First-principles data

Calculations on the reaction O-[C3H9Si]* + Ir(acac)3 → O-Ir(acac)2* + [C3H9Si]acac (Ir(acac)3 = tris(acetylacetonato)iridium) at a full inhibitor layer of (dimethylamino)trimethylsilane (bound by SiMe3(NMe2) + H* → SiC3H9* + C2H7N; 2.8 per nm²), less one molecule per cell, on a-SiO₂ (4.1 OH/nm²) (1.45 nm² of surface per supercell) with r2SCAN+rVV10 (remark: not checked against measurements; a higher saddle may lie on the way; one patch of a glass that a learned potential made; the slab has a lower form) yield an apparent activation energy relative to the separated reactants of 2.37 eV and an activation barrier relative to the adsorbed state of 3.17 eV.